Calculated properties

According to r2SCAN+rVV10, wz-AlN with a cation-site Ga concentration of 33.3% (fully relaxed Al32Ga16N48 supercell, one special quasi-random structure) has a Bader charge of Al (average) of 2.50 e, a Bader charge of Ga (average) of 1.66 e and a Bader charge of N (average) of -2.22 e.

At the r2SCAN+rVV10 level, antipolar orthorhombic (Pbca) HfO2 with Al on 12.5% of the cation sites and compensating vacancies on 3.12% of the O sites, with the dopants clustered on neighbouring sites (Hf28Al4O62 cell at its equilibrium lattice parameters) shows a Bader charge of Al (average) of 2.59 e, a Bader charge of Hf (average) of 2.72 e and a Bader charge of O (average) of -1.40 e.

According to r2SCAN+rVV10, wurtzite Al0.75Sc0.25N with Y on 16.7% of the cation sites ((0001) film at +1% biaxial strain, one quasi-random Al28Sc12Y8N48 cell) has a Bader charge of Al (average) of 2.48 e, a Bader charge of Y (average) of 1.97 e, a Bader charge of Sc (average) of 1.89 e and a Bader charge of N (average) of -2.25 e.

According to r2SCAN+rVV10, wz-Al0.83Sc0.17N with a cation-site Lu concentration of 8.33% (fully relaxed Al36Sc8Lu4N48 supercell, one special quasi-random structure) has a Bader charge of Al (average) of 2.49 e, a Bader charge of Lu (average) of 1.92 e, a Bader charge of Sc (average) of 1.89 e and a Bader charge of N (average) of -2.34 e.

At the r2SCAN+rVV10 level, wz-AlN with a cation-site In concentration of 16.7% (film orientation (0001), +2% biaxial strain, Al40In8N48 simulation cell, one quasi-random structure) shows a Bader charge of Al (average) of 2.49 e, a Bader charge of In (average) of 1.56 e and a Bader charge of N (average) of -2.34 e.

At the r2SCAN+rVV10 level, antipolar o-HfO2 (Pbca) with 6.25% Al cation substitution compensated by 1.56% vacancies on the O sublattice (fully relaxed Hf30Al2O63 supercell, one special quasi-random structure) shows a Bader charge of Al (average) of 2.60 e, a Bader charge of Hf (average) of 2.73 e and a Bader charge of O (average) of -1.38 e.

According to r2SCAN+rVV10, (Zn, Hf)-codoped w-AlN with Zn on 12.5% and Hf on 12.5% of cation sites (fully relaxed Al36Zn6Hf6N48 supercell, one special quasi-random structure) has a Bader charge of Al (average) of 2.50 e, a Bader charge of Hf (average) of 2.33 e, a Bader charge of Zn (average) of 1.09 e and a Bader charge of N (average) of -2.30 e.

According to r2SCAN+rVV10, cubic zinc-blende AlN with 25% of the cations substituted by Gd (fully relaxed Al36Gd12N48 supercell, one special quasi-random structure) has a Bader charge of Al (average) of 2.48 e, a Bader charge of Gd (average) of 1.83 e and a Bader charge of N (average) of -2.32 e.

According to r2SCAN+rVV10, B-doped layered hexagonal AlN (8.33% of cation sites, layers held flat) (pinned to the wurtzite polymorph's (0001) surface mesh, biaxial in-plane strain of +2%, cation disorder from a single Al44B4N48 SQS) has a Bader charge of Al (average) of 2.52 e, a Bader charge of B (average) of 2.29 e and a Bader charge of N (average) of -2.50 e.

According to r2SCAN+rVV10, B1-phase AlN with Ge occupying 18.8% of the cation sites and 6.25% of the cation sites vacant for charge compensation (fully relaxed Al36Ge9N48 supercell, one special quasi-random structure) has a Bader charge of Al (average) of 2.54 e, a Bader charge of Ge (average) of 2.19 e and a Bader charge of N (average) of -2.32 e.

At the r2SCAN+rVV10 level, Zn-doped AlN in the planar-constrained layered hexagonal phase (18.8% cation substitution, compensating vacancies at 6.25% of N sites) (fully relaxed Al39Zn9N45 supercell, one special quasi-random structure) shows a Bader charge of Al (average) of 2.52 e, a Bader charge of Zn (average) of 1.08 e and a Bader charge of N (average) of -2.40 e.

At the r2SCAN+rVV10 level, cubic rocksalt (B1) Al0.83Sc0.17N with 16.7% gadolinium substitution on the cation sublattice (fully relaxed Al32Sc8Gd8N48 supercell, one special quasi-random structure) shows a Bader charge of Al (average) of 2.51 e, a Bader charge of Sc (average) of 1.89 e, a Bader charge of Gd (average) of 1.88 e and a Bader charge of N (average) of -2.30 e.

At the r2SCAN+rVV10 level, NaCl-type AlN with 16.7% Ca and 16.7% Hf substitution on the cation sublattice (fully relaxed Al32Ca8Hf8N48 supercell, one special quasi-random structure) shows a Bader charge of Al (average) of 2.51 e, a Bader charge of Hf (average) of 2.39 e, a Bader charge of Ca (average) of 1.40 e and a Bader charge of N (average) of -2.30 e.

According to r2SCAN+rVV10, ZrO2 + 12.5 at.% Al + 12.5 at.% Nb (cation basis), orthorhombic Pbca, antipolar (fully relaxed Zr24Al4Nb4O64 supercell, one special quasi-random structure) has a Bader charge of Al (average) of 2.60 e, a Bader charge of Zr (average) of 2.69 e, a Bader charge of Nb (average) of 2.87 e and a Bader charge of O (average) of -1.35 e.

At the r2SCAN+rVV10 level, wz-AlN with a cation-site Y concentration of 16.7% (fully relaxed Al40Y8N48 supercell, one special quasi-random structure) shows a Bader charge of Al (average) of 2.49 e, a Bader charge of Y (average) of 1.97 e and a Bader charge of N (average) of -2.40 e.

At the r2SCAN+rVV10 level, layered hexagonal (held flat) Al0.75Sc0.25N with B on 8.33% of the cation sites (clamped to the wurtzite phase's (0001) plane at +1% biaxial strain, one quasi-random Al32Sc12B4N48 cell) shows a Bader charge of Al (average) of 2.51 e, a Bader charge of B (average) of 2.26 e, a Bader charge of Sc (average) of 1.87 e and a Bader charge of N (average) of -2.33 e.

According to r2SCAN+rVV10, wz-Al0.67Sc0.33N with a cation-site La concentration of 8.33% (film orientation (0001), +1% biaxial strain, Al28Sc16La4N48 simulation cell, one quasi-random structure) has a Bader charge of Al (average) of 2.48 e, a Bader charge of Sc (average) of 1.88 e, a Bader charge of La (average) of 1.80 e and a Bader charge of N (average) of -2.22 e.

At the r2SCAN+rVV10 level, (Ga, Y)-codoped w-AlN with Ga on 8.33% and Y on 8.33% of cation sites (fully relaxed Al40Ga4Y4N48 supercell, one special quasi-random structure) shows a Bader charge of Al (average) of 2.50 e, a Bader charge of Ga (average) of 1.64 e, a Bader charge of Y (average) of 1.95 e and a Bader charge of N (average) of -2.38 e.

According to r2SCAN+rVV10, polar orthorhombic (Pca21) HfO2 with Al on 6.25% of the cation sites and compensating vacancies on 1.56% of the O sites ((111) film at -1% biaxial strain, one quasi-random Hf30Al2O63 cell) has a Bader charge of Al (average) of 2.60 e, a Bader charge of Hf (average) of 2.73 e and a Bader charge of O (average) of -1.38 e.

According to r2SCAN+rVV10, wz-Al0.67Sc0.33N with a cation-site Ga concentration of 8.33% (film orientation (0001), -1% biaxial strain, Al28Sc16Ga4N48 simulation cell, one quasi-random structure) has a Bader charge of Al (average) of 2.49 e, a Bader charge of Sc (average) of 1.88 e, a Bader charge of Ga (average) of 1.63 e and a Bader charge of N (average) of -2.22 e.

According to r2SCAN+rVV10, wz-AlN with a cation-site Y concentration of 16.7% (film orientation (0001), +1% biaxial strain, Al40Y8N48 simulation cell, one quasi-random structure) has a Bader charge of Al (average) of 2.49 e, a Bader charge of Y (average) of 1.98 e and a Bader charge of N (average) of -2.40 e.

According to r2SCAN+rVV10, wurtzite AlN with Ca on 8.33% of the cation sites and Si on 8.33% of the cation sites (stress-free, one quasi-random Al40Ca4Si4N48 cell) has a Bader charge of Al (average) of 2.50 e, a Bader charge of Ca (average) of 1.42 e, a Bader charge of Si (average) of 3.13 e and a Bader charge of N (average) of -2.46 e.

According to r2SCAN+rVV10, Ca/Hf co-doped zinc-blende Al0.75Sc0.25N (2.08% Ca and 2.08% Hf, as fractions of cation sites) (fully relaxed Al34Sc12HfCaN48 supercell, one special quasi-random structure) has a Bader charge of Al (average) of 2.48 e, a Bader charge of Sc (average) of 1.86 e, a Bader charge of Ca (average) of 1.41 e, a Bader charge of Hf (average) of 2.30 e and a Bader charge of N (average) of -2.30 e.

According to r2SCAN+rVV10, wurtzite AlN with Mg on 25% of the cation sites and Zr on 25% of the cation sites (stress-free, one quasi-random Al24Mg12Zr12N48 cell) has a Bader charge of Al (average) of 2.49 e, a Bader charge of Mg (average) of 1.70 e, a Bader charge of Zr (average) of 2.29 e and a Bader charge of N (average) of -2.24 e.

At the r2SCAN+rVV10 level, Si-doped layered hexagonal Al0.75Sc0.25N with charge-compensating cation vacancies (Si on 12.5%, vacancies on 4.17% of cation sites), layers held flat (fully relaxed Al28Sc12Si6N48 supercell, one special quasi-random structure) shows a Bader charge of Al (average) of 2.51 e, a Bader charge of Si (average) of 3.13 e, a Bader charge of Sc (average) of 1.89 e and a Bader charge of N (average) of -2.33 e.

At the r2SCAN+rVV10 level, wz-Al0.75Sc0.25N with a cation-site La concentration of 16.7% (film orientation (0001), -2% biaxial strain, Al28Sc12La8N48 simulation cell, one quasi-random structure) shows a Bader charge of Al (average) of 2.48 e, a Bader charge of La (average) of 1.78 e, a Bader charge of Sc (average) of 1.87 e and a Bader charge of N (average) of -2.21 e.

At the r2SCAN+rVV10 level, Lu-doped layered hexagonal AlN (8.33% of cation sites, layers held flat) (pinned to the wurtzite polymorph's (0001) surface mesh, biaxial in-plane strain of +2%, cation disorder from a single Al44Lu4N48 SQS) shows a Bader charge of Al (average) of 2.52 e, a Bader charge of Lu (average) of 1.90 e and a Bader charge of N (average) of -2.47 e.

According to r2SCAN+rVV10, zinc blende AlN with La on 25% of the cation sites (stress-free, one quasi-random Al36La12N48 cell) has a Bader charge of Al (average) of 2.47 e, a Bader charge of La (average) of 1.78 e and a Bader charge of N (average) of -2.30 e.

According to r2SCAN+rVV10, hafnium-doped wurtzite Al0.67Sc0.33N (12.5% of the cation sites) with 4.17% compensating cation vacancies (fully relaxed Al24Sc16Hf6N48 supercell, one special quasi-random structure) has a Bader charge of Al (average) of 2.49 e, a Bader charge of Sc (average) of 1.89 e, a Bader charge of Hf (average) of 2.34 e and a Bader charge of N (average) of -2.17 e.

According to r2SCAN+rVV10, (Ca, Hf)-codoped w-AlN with Ca on 16.7% and Hf on 16.7% of cation sites (film orientation (0001), +2% biaxial strain, Al32Ca8Hf8N48 simulation cell, one quasi-random structure) has a Bader charge of Al (average) of 2.48 e, a Bader charge of Ca (average) of 1.44 e, a Bader charge of Hf (average) of 2.31 e and a Bader charge of N (average) of -2.28 e.

According to r2SCAN+rVV10, monoclinic (P21/c) HfO2 with Al on 6.25% of the cation sites, Ce on 3.12% of the cation sites and compensating vacancies on 1.56% of the O sites (stress-free, one quasi-random Hf29Al2CeO63 cell) has a Bader charge of Al (average) of 2.60 e, a Bader charge of Hf (average) of 2.72 e, a Bader charge of Ce (average) of 2.40 e and a Bader charge of O (average) of -1.37 e.

At the r2SCAN+rVV10 level, Al-substituted m-phase Hf0.5Zr0.5O2 (P21/c) with an Al cation fraction of 6.25% and a compensating O-vacancy fraction of 1.56% (epitaxial constraint: polar phase (111), biaxial strain -1%, orientation of lowest energy for this phase, 1 SQS, Hf15Zr15Al2O63) (remark: the monoclinic phase is strongly distorted) shows a Bader charge of Al (average) of 2.59 e, a Bader charge of Hf (average) of 2.73 e, a Bader charge of Zr (average) of 2.69 e and a Bader charge of O (average) of -1.37 e.